TiN/o-Hf₀.₅Zr₀.₅O₂/TiN stack in short circuit ((001)-oriented Pca2_1 film, N-terminated (111) electrodes), 8 cation planes thick, ordered alloy, rock-salt TiN strained to fit the film, abrupt single-domain model, polarization counted from cubic fluorite, with 1/2 O added for each outermost cation at its top interface, at the bottom electrode / PBEsol with a finer k-mesh on r²SCAN+rVV10 geometries (remark: the same calculation in r2SCAN+rVV10 missed its lab check; an electrode reconstructed; includes any change in the interface's bonding) / electron barrier with polarization pointing away from the electrode minus that with it pointing toward the electrode -2.00 eV
ZB AlN containing 12.5% beryllium and 12.5% titanium (cation basis), cell and ions relaxed to zero stress, single Al₃₆Be₆Ti₆N₄₈ SQS cell / LDA (remark: not checked against measurements) / unit-cell edge length a 4.323 Å
Ta + Hg system (two neutral atoms in free space), collision: head-on, energy: CM frame, electronic state: lowest found / scalar-relativistic MP2 (remark: not checked against measurements) / r_min(E = 300 eV) 1.013 Å
(101̄0) surface of LaCl₃, reaction La* + 3 Cl* + 3 CF3COOH(g) → La vacancy + La(CF3COO)3(g) + 3 HCl(g) at a top La atom (originally bonded to 8 Cl), 1.96 nm² slab cell / rev-vdW-DF2//r²SCAN+rVV10 (remark: r2SCAN+rVV10 missed its lab check on which materials etch) / energy change of the overall reaction per etched atom 3.96 eV
clean W(110) single-crystal surface, ordered monolayer of the carboxylic acid C12H22O2 (R-COOH → RCOO* + ½ H2, R = undec-10-enyl), areal density 3.54 nm⁻², 1-molecule supercell / rev-vdW-DF2 (remark: this kind of calculation missed its lab check; a carboxylate has bent over, and binds through its carbon too) / d_SAM (top uncoated-surface atom to top adsorbate atom, excl. H) 10.7 Å
a-Ta₃N₅, reaction Ta-N + H2 → Ta-H + H-N of one molecule with one Ta-N bond, attack at the Ta of one TaN6 unit, on a typical 2.01 Å bond whose leaving N is shared by 4 Ta at 87°, 94° and 152° to it / rev-vdW-DF2 on r²SCAN+rVV10 geometries (remark: not checked against measurements; a learned potential made the glass; the search is unsure in glasses with a metal) / encounter complex energy relative to the infinitely separated molecule and glass 0.37 eV
amorphous indium gallium zinc oxide with an atomic ratio of In:Ga:Zn = 1:2:1, O atom (bonded to 1 In and 2 Ga; 3.10 Å from the defect) at an O vacancy with one H 3.3 Å away (charge -1; as H on metal; the missing O was bonded to 2 Ga and 1 Zn; the metals nearest to the vacant site are In at 1.5 Å, Ga at 1.8 Å, Zn at 2.1 Å, In at 3.2 Å and Ga at 3.3 Å) / r2SCAN (remark: not checked against measurements; a learned potential made the glass; metals trap two of the electrons, and in HSE06 such forms are almost never as stable as charge +1; without the cell's charged background, about 0.2 eV higher per unit of positive charge; with the core hole its sign may differ) / initial-state contribution to the O 1s binding energy shift from the average over O atoms in the defect-free film -0.40 eV / initial-state contribution to the O 1s binding energy shift, referenced to the same atom with no defect present -0.17 eV
Si3H8 adsorbed on Si-terminated NbSi2(10-12) precovered with 7.8 CH3O per nm², 1.53 nm² cell / optB88-vdW//rev-vdW-DF2 (remark: the same calculation in rev-vdW-DF2 missed its lab check on clean surfaces; the surface itself rearranges; an adsorbed state may be short-lived; it may split as it lands) / chemisorption or physisorption energy (negative if bound) -0.52 eV